Computed values

1. a-InGaZnO4 terminated by OH at an areal density of 6.9 nm⁻², band of the Al-Cl stretch of Cl bonded to Al (one mode per cell) at the reacting site before the step O-AlCl2* + H2O → O-AlCl(OH)* + HCl (earlier: AlCl3 monomer binds at O-H and loses Cl as HCl), cell covering 1.2 square nanometres: rev-vdW-DF2 (remark: one small patch, and a learned potential made the glass) average bond length for the stretching mode 2.110 Å
2. vanadium aluminium carbide (V2AlC) (No. 194), Ag(V) center: r2SCAN (remark: not checked against measurements) Ag impurity formation energy, referenced to bulk Ag and bulk V 3.60 eV
3. strontium monoxide (SrO) (No. 225), (111) cleavage, cleavage between adjacent Sr and O planes spaced 1.49 Å apart: r2SCAN cohesive stress at a rigid separation of 1.05 Å 42.0 GPa, cohesive stress at a rigid separation of 1.4 Å 36.4 GPa, cohesive stress at a rigid separation of 1.9 Å 20.6 GPa, cohesive stress at a rigid separation of 2.6 Å 8.30 GPa, cohesive stress at a rigid separation of 3.6 Å 2.65 GPa
4. polar o-Hf0.5Zr0.5O2 co-doped on the cation sublattice with Al (12.5%) and Mo (6.25%), stress-free, single Hf13Zr13Al4Mo2O64 special quasirandom structure, lowest-barrier path found without constraints for polarization reversal in 32 formula units: r2SCAN+rVV10 (remark: not checked against measurements; the saddle is unconfirmed) polarisation switching barrier 3.0 meV per formula unit
5. (-111) facet of HfF4, reaction Hf(Me2amd)* + 3 F* → Hf vacancy + HfF3(Me2amd)(g) (Me2amd = N,N'-dimethylacetamidinate) at a top Hf atom (originally bonded to 6 F), simulation cell with a 1.78 nm² cross-section parallel to the surface: rev-vdW-DF2//r2SCAN+rVV10 (remark: not checked against measurements) ΔE_des of the etch product 3.04 eV
6. zincblende AlN with 25% Dy cation substitution, fully relaxed Al36Dy12N48 supercell, one special quasi-random structure: r2SCAN+rVV10 average effective coordination number of Al 4.0, mean bond distance of Al to its bonded neighbours 1.917 Å, average effective coordination number of Dy 4.0, mean bond distance of Dy to its bonded neighbours 2.216 Å, average effective coordination number of N 3.5, mean bond distance of N to its bonded neighbours 1.944 Å
7. hydroxylated wurtzite ZnO(0001), with 5.6 bridging OH per nm², etch step *Zn + *OH + HF(g) + HF(g) → *Zn-F + HF(g) + H2O(g) (HF turning OH into H2O, with a second HF as the proton's relay), 1.08 nm² cell: r2SCAN+rVV10 (remark: the polar slab has an unscreened field; the saddle covers only a later part of the step) O-Zn distance at the transition state (a bond that the reaction breaks, longest of 3) 3.61 Å
8. Ru substituting for Si at the coincidence interface of Si-terminated CoSi2(111) with two sheets of graphene, energetically most stable site, solute density 1 per 1.10 nm², commensurate at 3:7 surface cells, rotated through 10.9°, graphene lattice strained by 0.1% and 0.1%: r2SCAN+rVV10 (remark: an idealized interface, with no sites tried inside the graphene) minimum Ru-Si distance from the solute 2.40 Å, minimum Ru-Co distance from the solute 2.61 Å, Bader charge of solute Ru -0.75 e, Voronoi volume of the Ru solute 11.4 Å3
9. adsorbed Al monomer on compressively strained W(110) (1.5%, biaxial): transition-state theory on RPBE with r2SCAN+rVV10's prefactor (remark: not checked against measurements) adatom hop rate per path along the easy diffusion direction at 25 °C 12000 s⁻¹, adatom hop rate per path along the easy diffusion direction at 100 °C 650000 s⁻¹, adatom hop rate per path along the easy diffusion direction at 250 °C 6.1e+07 s⁻¹, adatom hop rate per path along the easy diffusion direction at 400 °C 7.6e+08 s⁻¹
10. aqueous-phase silicon–oxygen bond scission by H2F3⁻ in silicon oxynitride modeled as the Si(NH2)(OH)2-OSiH3 cluster, with 3 extra explicit water molecules and 1 M etchant, via an associative route: LC-ωPBE-D3(BJ)/SMD//B3LYP-D4 (remark: this method missed its lab check) Int3 adduct free energy vs. free reactants (25 °C) -22.5 kJ/mol, ΔG‡ of TS4 (Si–O bond scission) measured from the separated reactants at 25 °C -0.5 kJ/mol, Gibbs free energy change from the separated reactants to the product complex at 25 °C -34.9 kJ/mol
11. cyclo[CH(CH3)CH2CH2CH2CH2]* → cyclo[C(CH3)CH2CH2CH2CH2]* + H* step on D0₂₃-ZrAl3(110) (Al termination): RPBE//rev-vdW-DF2 (remark: the reactant is unbound in this method, so this means little) E_a from the adsorbed reactant 1.68 eV
12. V_Si near the nitrided SiO2/4H-SiC interface on the polar faces, 3.2 Å into the 4H-SiC from interface 1, the Si face, (0001), of 4H-SiC against nitrided SiO2, at a site bonded to 4 C, Fermi level at the VBM of 4H-SiC, against Si: HSE06 (remark: one site in one model; not checked against measurements) E_form(q = -1) 9.02 eV, E_form(q = -2) 11.13 eV, E_form(q = -3) 13.90 eV, E_form(q = -4) 17.14 eV
13. bare Si(100), with buckled dimers (p(2×2)), N atom (in C8H21N2Si; bonded to H, C and Si, and to Si of the surface) of reacted SiH2(NHtBu)2 (split into C8H21N2Si (on Si) and H (on Si)), coverage 0.42 per nm²: HSE06 ΔSCF on r2SCAN+rVV10 geometries (remark: not checked against measurements; other products may be lower) core-level N 1s binding-energy shift (relative to N bonded to H, C and Si in gaseous SiH2(NHtBu)2) 1.22 eV
14. low-cristobalite SiO2(101) (single-silanol coverage: 4.9 nm⁻²), band of the symmetric C-H stretch of CH3 bonded to Al (2 modes per cell) at the reacting site after the step Hf-O-H* + AlMe3 → Hf-O-AlMe2* + CH4 (earlier: HfCl4 binds at O-H and loses Cl as HCl, then H2O replaces the grafted group's Cl with OH, releasing HCl (three times)), cell covering 1.6 square nanometres: PBEsol (remark: the product may have lower forms) average bond length for the stretching mode 1.106 Å
15. P diffusion into the Si-terminated hexagonal MoSi2(10-11) surface, P at 1.4 at./nm², from its strongest binding site on the surface to its strongest within 2.15 Å below it: r2SCAN+rVV10 on rescaled rev-vdW-DF2 geometries (remark: not checked against measurements; the saddle leads to a state with a displaced host atom) effective barrier for the overall process, ZPE not included 4.84 eV
16. SiH3SiH* → SiH3* + SiH* on Co/Si-terminated CoSi2(110): harmonic transition-state theory on RPBE//rev-vdW-DF2 (remark: the barrier may be far too high, as the path may not begin at the reactant's lowest pose) log10 k_f(200 °C) in s⁻¹ 4.0, log10 k_f(300 °C) in s⁻¹ 5.8, log10 k_f(400 °C) in s⁻¹ 7.0, log10 of the reverse rate constant in s⁻¹ at 300 °C, per site at unit coverages 3.5